First-principles data

r2SCAN gives an O atom (bonded to 1 In, 1 Ga and 1 Zn; 2.73 Å from the defect) at an O vacancy (charge +2; the missing O was bonded to 2 In, 1 Ga and 1 Zn; nearest metals Ga at 2.0 Å, Zn at 2.0 Å, In at 2.2 Å, In at 2.7 Å and In at 2.8 Å) in underdense amorphous InGaZnO4 of density 5.53 g/cm³ (remark: such values missed their lab check; a learned potential made the glass) a quadrupole coupling C_Q of ¹⁷O of 5.30 MHz and a field-gradient asymmetry η of 0.67.
r2SCAN+rVV10 gives a C atom (in C6H15O3Si; bonded to 2 H, O and C; one of 3 alike) of reacted Si(OEt)4 (split into C6H15O3Si (on O) and C2H5O (on Si)) on SiO2 (amorphous, dried, strained and exposed Si, free OH: 1.4/nm²) (coverage = 0.69/nm2) (remark: one small patch, and a learned potential made the glass; the surface is metastable, as it has a lower form; other products may be lower) a bond length C-H of 1.10 Å, a bond length C-O of 1.43 Å, a bond length C-C of 1.51 Å and a height above the adsorbate-free surface's top heavy atom of 2.5 Å.